Simulation summary

compound; symmetry; case; method; (V − V0)/V0 [%]
Ba₂ZrTiO₆; P4/mmm; under 8 GPa; DFT-PBEsol; -4.225